Simulation summary

- reaction in water of the OH⁻ anion with the silicon nitride model compound SiF₃-N(SiH₃)₂ to break the Si–N bond, 4 additional explicit H₂O, etchant at 1 mol L⁻¹, associative reaction path: ωB97M-V/C-PCM//B3LYP-D4 (remark: this method missed its lab check) ΔG_RC relative to isolated reactants (T = 25 °C) 36.7 kJ mol⁻¹, ΔG‡ of TS2 (2 H transfers) measured from the separated reactants at 25 °C 1.7 kJ mol⁻¹, ΔG of the second intermediate vs. separated reactants (adduct, 25 °C) -83.1 kJ mol⁻¹, free-energy change from the separated reactants to the third transition state at 25 °C (breaking of the Si-N bond and transfer of 2 H) -0.4 kJ mol⁻¹, relative Gibbs energy of the post-reaction complex (25 °C, separated reactants as zero) -99.7 kJ mol⁻¹
- Si-N bond breaking in silicon nitride (modeled by the cluster Si(NHSiH₃)₂(NH₂)-NH₂) by an aqueous etchant of HF plus H₃PO₄, 3 more waters included explicitly, 1 mol dm⁻³ etchant with its components already associated, proceeds associatively: ωB97M-V/SMD//B3LYP-D4 (remark: this method missed its lab check) ΔG_RC relative to isolated reactants (T = 25 °C) -2.6 kJ mol⁻¹, G(TS1) − G(separated reactants) for Si–F formation at 25 °C 6.8 kJ mol⁻¹, relative Gibbs energy of the intermediate adduct (25 °C, separated reactants taken as zero) -75.7 kJ mol⁻¹, ΔG of TS2 vs. separated reactants (Si–N cleavage, 25 °C) -38.4 kJ mol⁻¹, relative Gibbs energy of the post-reaction complex (25 °C, separated reactants as zero) -85.8 kJ mol⁻¹
- the aqueous cleavage of the Sc-N bond of ScF2(H2O)-NHSc(OH)2(H2O) (a cluster model of ScN) by HF, 3 further explicit waters, etchant at 1 mol/L, a path on which the metal first binds the new group: ωB97M-V/SMD//B3LYP-D4 (remark: this method missed its lab check; includes the metal's uptake of water; the metal may hold too few waters; forms with a further bridge, which can be much lower, were left out) ΔG_RC relative to isolated reactants (T = 25 °C) -100.4 kJ mol⁻¹, G(TS1) − G(separated reactants) for Sc–F formation at 25 °C -81.2 kJ mol⁻¹, Gibbs free energy of the intermediate (bond intact, new non-water ligand on the metal) relative to the separated reactants at 25 °C -138.0 kJ mol⁻¹, Gibbs free energy of TS2 (Sc–N bond cleavage with H transfer) relative to the separated reactants at 25 °C -83.6 kJ mol⁻¹, relative Gibbs energy of the post-reaction complex (25 °C, separated reactants as zero) -189.6 kJ mol⁻¹
- Ga-N bond breaking by F⁻(aq) in GaN modeled as a Ga(NH₂)₂(NH₃)-NHGa(NH₂)₂(NH₃) cluster, 3 additional explicit water molecules, 1 M etchant, pathway in which the metal first binds the incoming group: LC-ωPBE-D3(BJ)/SMD//B3LYP-D4 (remark: this method missed its lab check; includes the metal's uptake of water; the metal may hold too few waters; forms with a further bridge, which can be much lower, were left out) ΔG_RC relative to isolated reactants (T = 25 °C) -31.6 kJ mol⁻¹, G(TS1) − G(separated reactants) for Ga–F formation at 25 °C 19.6 kJ mol⁻¹, Gibbs free energy of the intermediate (bond intact, new non-water ligand on the metal) relative to the separated reactants at 25 °C 4.4 kJ mol⁻¹, ΔG of TS2 vs. separated reactants (Ga–N cleavage, 25 °C) 29.4 kJ mol⁻¹, relative Gibbs energy of the post-reaction complex (25 °C, separated reactants as zero) -6.9 kJ mol⁻¹